Q: What does PET-OMat-S+D3(BJ) (machine-learned potential) give for a (100) slab of In₃Al₂P₂As₃ [Imm2] (8.2 Å thick)?
A: The surface energy is 0.80 J/m2.

Q: What does r2SCAN+D3(BJ)+SOC give for the (11-20) surface of Zr3NbGa2C2 [P3m1] (6.5 Å film) (remark: doubtful: it includes the strain energy of another functional's geometry)?
A: The surface energy is 2.35 J/m2.

Task: estimate the HSE result for a (110) slab of Y₂IrNi [Amm2] (8.4 Å thick) (remark: doubtful: it includes the strain energy of another functional's geometry).
Answer: surface energy 1.20 J/m2

Task: estimate the optB88-vdW result for a (100) slab of Ba₂TiSe₄ [I4/mmm] (9.8 Å thick) (remark: doubtful: it includes the strain energy of another functional's geometry).
Answer: surface energy 0.51 J/m2

Task: estimate the HSE result for a (10-10) slab of Sc₃Pt₄In [R-3m] (5.3 Å thick) (remark: doubtful: it includes the strain energy of another functional's geometry).
Answer: surface energy 1.36 J/m2

Q: What does GGA-PBEsol give for a (110) slab of NbWGe₄ [C2/m] (6.2 Å thick)?
A: The surface energy is 1.90 J/m2.

Task: estimate the GGA-PBEsol result for a (110) slab of pyrite-type PdN₂ (3.4 Å thick) (remark: doubtful: a label or description may not fit the structure that was computed).
Answer: surface energy 0.11 J/m2

Q: What does HSE give for a (10-10) slab of HfTiSi [P-62m] (12.0 Å thick) (remark: doubtful: it includes the strain energy of another functional's geometry)?
A: The surface energy is 2.62 J/m2.